Calculated properties

gas-phase silyl group transfer between Al(CH3)3 and Si2Cl6 producing Al(SiCl3)(CH3)2 and SiCl3CH3 by PBE0-D3(BJ)//ωB97X-D3(BJ) (remark: not checked against measurements) → singlet TS enthalpy relative to isolated reactants (T = 298 K) 75.9 kJ/mol
reaction MoOCl3 + CH3CH(CH3)OH → MoO(CH3CH(CH3)O)Cl2 + HCl in the gas phase by PW6B95-D3(BJ)//ωB97X-D3(BJ) (remark: the same calculation in ωB97M-V missed its lab check on activation energies; the saddle lies below the separated products) → H(TS) − H(separated reactants) at 298 K on the doublet (S = 1/2) surface -20.5 kJ/mol
the gas-phase oxidative addition Rh(CH2CHCH2)(CO)2 + HF → RhH(CH2CHCH2)F(CO)2 by r²SCAN-D4//ωB97X-D3(BJ) (remark: the same calculation in ωB97M-V missed its lab check on activation energies) → singlet TS enthalpy relative to isolated reactants (T = 298 K) 119.2 kJ/mol
protonolysis reaction WOF4(g) + H2O2(g) → WO(OOH)F3(g) + HF(g) by PW6B95-D3(BJ)//ωB97X-D3(BJ) (remark: the same calculation in ωB97M-V missed its lab check on activation energies) → singlet TS enthalpy relative to isolated reactants (T = 298 K) 31.4 kJ/mol
gas-phase formation of WH3Br2 and AlH2Br from WH2Br3 and AlH3 via ligand exchange by CCSD(T)//ωB97X-D3(BJ) (remark: not checked against measurements; the saddle lies below the separated products; strong spin-orbit coupling is left out; its basis overbinds saddles with such heavy atoms, so the barrier is probably too low) → H(TS) − H(separated reactants) at 298 K on the doublet (S = 1/2) surface -108.1 kJ/mol
gas-phase oxidative addition Cu(hfac) + SiH2Cl2 → Cu(SiH2Cl)(hfac)Cl, hfac: hexafluoroacetylacetonate by PW6B95-D3(BJ)//ωB97X-D3(BJ) (remark: the same calculation in ωB97M-V missed its lab check on activation energies) → H(TS) − H(separated reactants) at 298 K on the triplet (S = 1) surface 171.9 kJ/mol
O-atom transfer IrCl3(g) + N2O(g) → IrOCl3(g) + N2(g) by ωB97M-V//ωB97X-D3(BJ) (remark: this method missed its lab check on activation energies; strong spin-orbit coupling is left out; a far lower saddle may exist) → singlet TS enthalpy relative to isolated reactants (T = 298 K) 76.6 kJ/mol
gas-phase silylation WH2Cp2 + Si2Cl6 → WH(SiCl3)Cp2 + SiHCl3 by PW6B95-D3(BJ)//ωB97X-D3(BJ) (remark: not checked against measurements; part of the path wasn't followed, so the barrier may be higher) → singlet TS enthalpy relative to isolated reactants (T = 298 K) 56.2 kJ/mol
gas-phase ligand exchange Co(tmeda)Cl2 + SiH2I2 → Co(tmeda)ClI + SiH2ClI, tmeda: tetramethylethylenediamine by PBE0-D3(BJ)//ωB97X-D3(BJ) (remark: not checked against measurements) → transition-state enthalpy relative to the free reactants at 298 K for the quartet pathway 37.1 kJ/mol
gas-phase ligand exchange Al(CH3CH(CH3)O)(CH3)2 + GeH4 → AlH(CH3CH(CH3)O)(CH3) + GeH3CH3 by PBE0-D3(BJ)//ωB97X-D3(BJ) (remark: not checked against measurements) → singlet TS enthalpy relative to isolated reactants (T = 298 K) 113.4 kJ/mol
protonolysis reaction SiH2(CH3)2(g) + H2(g) → SiH3CH3(g) + CH4(g) by PW6B95-D3(BJ)//ωB97X-D3(BJ) (remark: the same calculation in ωB97M-V missed its lab check on activation energies) → singlet TS enthalpy relative to isolated reactants (T = 298 K) 293.8 kJ/mol
vapor-phase protonolysis of Al(CH3CH(CH3)O)(CH3)2 with CH3OH, yielding Al(CH3O)(CH3)2 + CH3CH(CH3)OH by CCSD(T)//ωB97X-D3(BJ) (remark: the same calculation in ωB97M-V missed its lab check on activation energies; the saddle lies below the separated products) → singlet TS enthalpy relative to isolated reactants (T = 298 K) -63.9 kJ/mol
gas-phase silyl group transfer between InCl3 and Si2Cl6 producing In(SiCl3)Cl2 and SiCl4 by ωB97M-V//ωB97X-D3(BJ) (remark: not checked against measurements) → singlet TS enthalpy relative to isolated reactants (T = 298 K) 131.8 kJ/mol
gas-phase oxygen transfer Mo(EtCp)2 + N2O → MoO(EtCp)2 + N2 by PW6B95-D3(BJ)//ωB97X-D3(BJ) (remark: the same calculation in ωB97M-V missed its lab check on activation energies; a far lower saddle may exist) → singlet TS enthalpy relative to isolated reactants (T = 298 K) -83.3 kJ/mol
gas-phase abstraction Ir(acac)3 + OH → Ir(CH3C(O)CHC(CH2)O)(acac)2 + H2O, acac: acetylacetonate by ωB97M-V//ωB97X-D3(BJ) (remark: this method missed its lab check on activation energies) → H(TS) − H(separated reactants) at 298 K on the doublet (S = 1/2) surface -8.4 kJ/mol
protolytic ligand substitution of AlH(CH3)2(g) with (CH3)3CNH2(g) that produces Al((CH3)3CNH)(CH3)2(g) and releases H2(g) by PBE0-D3(BJ)//ωB97X-D3(BJ) (remark: the same calculation in ωB97M-V missed its lab check on activation energies) → singlet TS enthalpy relative to isolated reactants (T = 298 K) -12.2 kJ/mol
protonolysis reaction RuH(O)F3(g) + H2(g) → RuH2(O)F2(g) + HF(g) by PW6B95-D3(BJ)//ωB97X-D3(BJ) (remark: the same calculation in ωB97M-V missed its lab check on activation energies; a species has a lower, rearranged form) → singlet TS enthalpy relative to isolated reactants (T = 298 K) 105.5 kJ/mol
gas-phase silylation Ni(tmeda)Cl2 + SiH2Cl2 → Ni(SiHCl2)(tmeda)Cl + HCl, tmeda: tetramethylethylenediamine by r²SCAN-D4//ωB97X-D3(BJ) (ωB97X-V for some structures) (remark: not checked against measurements) → H(TS) − H(separated reactants) at 298 K on the triplet (S = 1) surface 101.7 kJ/mol
the gas-phase protolysis SiH2I2 + CH3CH(CH3)OH → SiHI2OCH(CH3)2 + H2 by ωB97M-V//ωB97X-D3(BJ) (remark: this method missed its lab check on activation energies) → singlet TS enthalpy relative to isolated reactants (T = 298 K) 104.6 kJ/mol
RhH(PF3)3 + HCl → RhH2Cl(PF3)3 (gas phase, oxidative addition) by r²SCAN-D4//ωB97X-D3(BJ) (remark: the same calculation in ωB97M-V missed its lab check on activation energies) → singlet TS enthalpy relative to isolated reactants (T = 298 K) -4.3 kJ/mol
protonolysis reaction InHF2(g) + H2(g) → InH2F(g) + HF(g) by CCSD(T)//ωB97X-D3(BJ) (remark: the same calculation in ωB97M-V missed its lab check on activation energies; its basis overbinds saddles with such heavy atoms, so the barrier is probably too low) → singlet TS enthalpy relative to isolated reactants (T = 298 K) 81.9 kJ/mol
the gas-phase protolysis Ta(OH)2F3 + H2O → Ta(OH)3F2 + HF by ωB97M-V//ωB97X-D3(BJ) (remark: this method missed its lab check on activation energies; the saddle lies below the separated products) → singlet TS enthalpy relative to isolated reactants (T = 298 K) 13.5 kJ/mol
gas-phase silyl group transfer between Ti(CH3)Cl3 and SiHCl3 producing Ti(SiCl3)Cl3 and CH4 by PBE0-D3(BJ)//ωB97X-D3(BJ) (remark: not checked against measurements) → singlet TS enthalpy relative to isolated reactants (T = 298 K) 99.3 kJ/mol
the gas-phase protolysis Ti(CH3O)F3 + CH3OH → Ti(CH3O)2F2 + HF by CCSD(T)//ωB97X-D3(BJ) (remark: the same calculation in ωB97M-V missed its lab check on activation energies; the saddle lies below the separated products; its basis overbinds saddles with such heavy atoms, so the barrier is probably too low) → singlet TS enthalpy relative to isolated reactants (T = 298 K) 11.3 kJ/mol
protonolysis reaction Mo(OH)Cl4(g) + H2O(g) → Mo(OH)2Cl3(g) + HCl(g) by PW6B95-D3(BJ)//ωB97X-D3(BJ) (remark: the same calculation in ωB97M-V missed its lab check on activation energies) → H(TS) − H(separated reactants) at 298 K on the doublet (S = 1/2) surface 9.7 kJ/mol
gas-phase protolysis TaH3Cp2 + HCOOH → TaH2(HCOO)Cp2 + H2 by PBE0-D3(BJ)//ωB97X-D3(BJ) (remark: the same calculation in ωB97M-V missed its lab check on activation energies) → singlet TS enthalpy relative to isolated reactants (T = 298 K) 88.8 kJ/mol
gas-phase conversion of Sn(N(CH3)2)4 to Sn(N(CH3)2)3(SiH3) by SiH4 with elimination of HN(CH3)2 by PW6B95-D3(BJ)//ωB97X-D3(BJ) (remark: not checked against measurements) → singlet TS enthalpy relative to isolated reactants (T = 298 K) 106.0 kJ/mol
the gas-phase silylation Nb(N(CH3)2)5 + Si2H6 → Nb(N(CH3)2)4(SiH3) + SiH3N(CH3)2 by PBE0-D3(BJ)//ωB97X-D3(BJ) (remark: not checked against measurements) → singlet TS enthalpy relative to isolated reactants (T = 298 K) 101.1 kJ/mol
the gas-phase abstraction TaF5 + GeH3 → TaF4 + GeH3F by PW6B95-D3(BJ)//ωB97X-D3(BJ) (remark: the same calculation in ωB97M-V missed its lab check on activation energies; the saddle lies below the separated products; strong spin-orbit coupling is left out) → H(TS) − H(separated reactants) at 298 K on the doublet (S = 1/2) surface 27.8 kJ/mol
gas-phase protolysis Co(EtCp)2 + CH3OH → Co(CH3O)(EtCp) + EtCpH, EtCpH: 1-ethylcyclopentadiene by PBE0-D3(BJ)//ωB97X-D3(BJ) (remark: the same calculation in ωB97M-V missed its lab check on activation energies; the saddle lies below the separated products) → transition-state enthalpy relative to the free reactants at 298 K for the quartet pathway 53.7 kJ/mol
gas-phase formation of SiH4 and BH2F from SiH3F and BH3 via ligand exchange by PBE0-D3(BJ)//ωB97X-D3(BJ) (remark: not checked against measurements) → singlet TS enthalpy relative to isolated reactants (T = 298 K) 31.7 kJ/mol
gas-phase addition Mo((CH3)3CN)2Cl2 + HI → Mo((CH3)3CNH)((CH3)3CN)Cl2I by PW6B95-D3(BJ)//ωB97X-D3(BJ) (remark: not checked against measurements) → singlet TS enthalpy relative to isolated reactants (T = 298 K) 4.4 kJ/mol